Q: What does PBEsol at r2SCAN's lattice give for Sn on Hf's site next to interstitial N in monoclinic HfO2 (P21/c) (charge +1, C1 symmetry)?
A: The length of the shortest N–O bond at the defect center is 1.441 angstrom.